{"formula": "TaNbCAs", "sg": "P6̄m2", "case": "Bi replacing As (BiAs) (next to 6 Nb), 1 of 8 replaced", "xc": "OFR2", "remark": "doubtful: it includes the strain energy of another functional's geometry", "substitutional energy [eV]": 2.38}
{"formula": "Li₂TaBiO₆", "sg": "R3", "case": "Ti replacing Ta (TiTa), 1 of 4 replaced", "xc": "DFT (PBEsol)", "substitutional energy [eV]": 2.43}